B on C's site next to Ge on C's site in C (space group Fd-3m) (charge 0, spin 1/2, about C3v symmetry, nucleus: C with 4 C at 1.53 to 1.55 Å, 2.29 Å from the atom with the most spin, mean of 3 alike) was studied in PBEsol on HSE06 geometries, where its isotropic ¹³C hyperfine coupling a equals 20.2 MHz, its axial ¹³C hyperfine coupling b (A∥ = a + 2b) equals 5.42 MHz and its net spin on the atom (in its Voronoi cell) equals 0.041 electrons.